Ba2 Ge1 Rh3 in R-3m by r2SCAN → absorption of a small sphere in water (400 to 700 nm) 18 μm²/μm³, absorption of a small sphere in water (700 to 1350 nm) 5.0 μm²/μm³
Ba2 S3 Sb1 in Immm by r²SCAN+rVV10 → absorption of a small sphere in water (400 to 700 nm) 10 μm²/μm³, absorption of a small sphere in water (700 to 1350 nm) 13 μm²/μm³
Cu1 Ga4 Pd1 Sc2 in Amm2 by r2SCAN → absorption of a small sphere in water (400 to 700 nm) 14 μm²/μm³, absorption of a small sphere in water (700 to 1350 nm) 4.4 μm²/μm³
As2 Ca1 Y2 in P4/mbm by r2SCAN → absorption of a small sphere in water (400 to 700 nm) 13 μm²/μm³, absorption of a small sphere in water (700 to 1350 nm) 6.3 μm²/μm³
Al1 Co1 Ga4 in I4/mcm by r2SCAN → absorption of a small sphere in water (400 to 700 nm) 7.0 μm²/μm³, absorption of a small sphere in water (700 to 1350 nm) 2.3 μm²/μm³
La4Ni3Ru in Pmm2 by r2SCAN → absorption of a small sphere in water (400 to 700 nm) 13 μm²/μm³, absorption of a small sphere in water (700 to 1350 nm) 4.1 μm²/μm³
Ag4 Mg1 Zn2 in I4/mmm by r2SCAN → absorption of a small sphere in water (400 to 700 nm) 10 μm²/μm³, absorption of a small sphere in water (700 to 1350 nm) 2.4 μm²/μm³
Mg3 Pd4 Zr1 in P4/mmm by r2SCAN → absorption of a small sphere in water (400 to 700 nm) 27 μm²/μm³, absorption of a small sphere in water (700 to 1350 nm) 4.1 μm²/μm³
Ca3 Ge3 Ir1 in Cmcm by r2SCAN → absorption of a small sphere in water (400 to 700 nm) 16 μm²/μm³, absorption of a small sphere in water (700 to 1350 nm) 5.4 μm²/μm³
Au1 B2 Nb2 in Cmmm by r2SCAN → absorption of a small sphere in water (400 to 700 nm) 13 μm²/μm³, absorption of a small sphere in water (700 to 1350 nm) 5.2 μm²/μm³
Ir1 Mg1 Y1 in Pnma by r2SCAN → absorption of a small sphere in water (400 to 700 nm) 15 μm²/μm³, absorption of a small sphere in water (700 to 1350 nm) 4.5 μm²/μm³
Ag1 As4 La2 Pd3 in P-4m2 by r2SCAN → absorption of a small sphere in water (400 to 700 nm) 16 μm²/μm³, absorption of a small sphere in water (700 to 1350 nm) 8.3 μm²/μm³
Ca1 Ir1 Zn2 in Cmcm by r2SCAN → absorption of a small sphere in water (400 to 700 nm) 16 μm²/μm³, absorption of a small sphere in water (700 to 1350 nm) 5.8 μm²/μm³
Cu4AuZn in P6/mmm by r2SCAN → absorption of a small sphere in water (400 to 700 nm) 27 μm²/μm³, absorption of a small sphere in water (700 to 1350 nm) 1.9 μm²/μm³
Na2 Ra1 Sn1 in Pmmn by r2SCAN → absorption of a small sphere in water (400 to 700 nm) 22 μm²/μm³, absorption of a small sphere in water (700 to 1350 nm) 3.4 μm²/μm³
Au2 Si4 Y3 Zn2 in Immm by r2SCAN → absorption of a small sphere in water (400 to 700 nm) 14 μm²/μm³, absorption of a small sphere in water (700 to 1350 nm) 6.9 μm²/μm³